formula & system & method & shortest Mg-Al distance [Å] & expansion normal to the boundary, relative to the clean one [Å] \\
\hline
Mg at the Σ19 (331)[1-10] symmetric tilt grain boundary in fcc Al & substituting for Al, 1.15 solute atoms per nm² & r²SCAN & 2.87 & 0.06 \\